| Crystal | Symmetry | Functional | Remark | Magnetic moment [μB per atom] |
|---|---|---|---|---|
| MgHgTe2 | I-42d | r2SCAN+rVV10 | - | 0.00 |
| monoclinic (H3O)UVO6 | P21/c, #14 | r2SCAN+rVV10 | - | 0.00 |
| hexagonal LaNi2Rh3 | P6/mmm, #191 | r²SCAN | - | 0.00 |
| orthorhombic Nd3Mg4Ga4 | Immm, #71 | r²SCAN | 4f moments left out | 0.00 |
| orthorhombic TiSe5 | Cmcm, #63 | r2SCAN+rVV10 | - | 0.00 |
| LiIr | P-6m2 | r²SCAN | - | 0.00 |
| Au3GaAl2 | P21/m | r²SCAN | - | 0.00 |
| LaNiGa2 | Cmmm | r²SCAN | - | 0.00 |
| gamma-TaON | - | r²SCAN | - | 0.00 |
| fergusonite LaNbO4 | - | r2SCAN+rVV10 | - | 0.00 |
| rhombohedral Sn3As2Te2S4 | R-3m, #166 | r2SCAN+rVV10 | - | 0.00 |
| orthorhombic Mn2Fe3Ga3 | Pmmm, #47 | r²SCAN | - | 1.69 |